According to r2SCAN, MgZnIn (space group P-6m2) has an E_f of 0.0 eV/atom.